B-ditantalum pentoxide, Y substituting for Ta by DFT-r2SCAN => shortest Y–O bond length, q = 0 2.09 angstrom, off-center displacement of Y (charge state 0) 0.34 angstrom, shortest Y–O bond length, q = -1 2.12 angstrom, off-center displacement of Y (charge state -1) 0.13 angstrom, shortest Y–O bond length, q = -2 2.10 angstrom, off-center displacement of Y (charge state -2) 0.09 angstrom
tetragonal lead(II) titanate (space group P4mm, No. 99), Y substituting for Ti by DFT-HSE06 (remark: this charge state isn't settled) => shortest Y–O bond length, q = +1 2.15 angstrom, off-center displacement of Y (charge state +1) 0.05 angstrom, shortest Y–O bond length, q = -1 2.10 angstrom, off-center displacement of Y (charge state -1) 0.09 angstrom
inverse spinel dizinc stannate (space group P4₁22, No. 91), Y substituting for Zn, Wyckoff position 4c, coordinated by 4 O at an average distance of 1.99 Å by DFT-HSE06 => shortest Y–O bond length, q = +1 2.10 angstrom, off-center displacement of Y (charge state +1) 0.02 angstrom
hafnon (hafnium(IV) silicate), Y substituting for Si by DFT-r2SCAN (remark: this charge state isn't settled) => shortest Y–O bond length, q = -1 2.03 angstrom, off-center displacement of Y (charge state -1) 0.48 angstrom
ceria (CeO2) (space group Fm-3m), Y on Ce's site by DFT-HSE06 => shortest Y–O bond length, q = +3 2.19 angstrom, off-center displacement of Y (charge state +3) 0.42 angstrom, shortest Y–O bond length, q = +2 2.19 angstrom, off-center displacement of Y (charge state +2) 0.37 angstrom, shortest Y–O bond length, q = +1 2.24 angstrom, off-center displacement of Y (charge state +1) 0.28 angstrom
cubic SrTiO3 (space group Pm-3m), Y on Ti's site by DFT-r2SCAN => shortest Y–O bond length, q = 0 2.13 angstrom, off-center displacement of Y (charge state 0) 0.06 angstrom, shortest Y–O bond length, q = -1 2.13 angstrom, off-center displacement of Y (charge state -1) 0.01 angstrom
IGZO (space group R3m, No. 160), Y substituting for Zn by DFT-r2SCAN => shortest Y–O bond length, q = +1 2.12 angstrom, off-center displacement of Y (charge state +1) 0.01 angstrom
ζ-diniobium pentoxide, Y substituting for Nb by DD-RSH-CAM => shortest Y–O bond length, q = 0 2.15 angstrom, off-center displacement of Y (charge state 0) 0.07 angstrom, shortest Y–O bond length, q = -2 2.10 angstrom, off-center displacement of Y (charge state -2) 0.09 angstrom
α-TeO2 (space group P41212), Y on Te's site by DD-RSH-CAM (remark: this charge state isn't settled) => shortest Y–O bond length, q = +3 2.19 angstrom, off-center displacement of Y (charge state +3) 1.09 angstrom, shortest Y–O bond length, q = +2 2.22 angstrom, off-center displacement of Y (charge state +2) 0.92 angstrom, shortest Y–O bond length, q = -1 2.14 angstrom, off-center displacement of Y (charge state -1) 0.35 angstrom
bixbyite In2O3 (space group Ia-3), Y on In's site, on the 24d site with 6 O neighbours at a mean 2.19 Å by DD-RSH-CAM (remark: this charge state isn't settled) => shortest Y–O bond length, q = +2 2.18 angstrom, off-center displacement of Y (charge state +2) 0.20 angstrom, shortest Y–O bond length, q = 0 2.20 angstrom, off-center displacement of Y (charge state 0) 0.02 angstrom
tungstia (space group P2₁/c, No. 14), Y substituting for W by DD-RSH-CAM (remark: this charge state isn't settled) => shortest Y–O bond length, q = -1 2.10 angstrom, off-center displacement of Y (charge state -1) 0.18 angstrom, shortest Y–O bond length, q = -3 2.11 angstrom, off-center displacement of Y (charge state -3) 0.10 angstrom
anatase titanium(IV) oxide (space group I4₁/amd, No. 141), Y substituting for Ti by DFT-r2SCAN (remark: this charge state isn't settled) => shortest Y–O bond length, q = +3 2.05 angstrom, off-center displacement of Y (charge state +3) 0.60 angstrom, shortest Y–O bond length, q = +2 2.09 angstrom, off-center displacement of Y (charge state +2) 0.12 angstrom, shortest Y–O bond length, q = +1 2.10 angstrom, off-center displacement of Y (charge state +1) 0.15 angstrom
hafnium(IV) oxide (space group Pca2₁, No. 29), Y substituting for Hf by DFT-r2SCAN => shortest Y–O bond length, q = +1 2.11 angstrom, off-center displacement of Y (charge state +1) 0.25 angstrom, shortest Y–O bond length, q = 0 2.15 angstrom, off-center displacement of Y (charge state 0) 0.05 angstrom
wurtzite ZnO (space group P63mc), Y on Zn's site by DFT-HSE06 => shortest Y–O bond length, q = +1 2.11 angstrom, off-center displacement of Y (charge state +1) 0.06 angstrom
ferroelectric lithium metaniobate, Y substituting for Nb by DFT-r2SCAN => shortest Y–O bond length, q = -2 2.14 angstrom, off-center displacement of Y (charge state -2) 0.01 angstrom
ordered Hf₀.₅Zr₀.₅O₂ (space group P1̄, No. 2), Y substituting for Zr, atomically ordered alloy by DD-RSH-CAM => shortest Y–O bond length, q = +1 2.17 angstrom, off-center displacement of Y (charge state +1) 0.20 angstrom, shortest Y–O bond length, q = -1 2.17 angstrom, off-center displacement of Y (charge state -1) 0.04 angstrom
tetragonal perovskite barium metatitanate, Y substituting for Ba by DFT-r2SCAN (remark: the perfect host is probably unstable at 0 K) => shortest Y–O bond length, q = +1 2.31 angstrom, off-center displacement of Y (charge state +1) 0.52 angstrom